low-density a-InGaZnO₄ model with ρ = 4.75 g·cm⁻³, O atom (bonded to 1 In, 1 Ga and 2 Zn; 3.06 Å from the defect) at an O vacancy (charge +2; the missing O was bonded to 1 In and 2 Ga; nearest metals In at 2.0 Å, Ga at 2.7 Å, Ga at 3.0 Å, Ga at 3.2 Å and Ga at 3.7 Å)
functional: DFT-r2SCAN
remark: not checked against measurements; a learned potential made the glass; includes a lasting rearrangement of the glass; without the cell's charged background, about 0.2 eV higher per unit of positive charge; with the core hole its sign may differ
initial-state O 1s binding-energy shift (relative to its element's mean in the defect-free film): 0.37 eV
initial-state O 1s binding-energy shift (relative to the same atom without the defect): -0.16 eV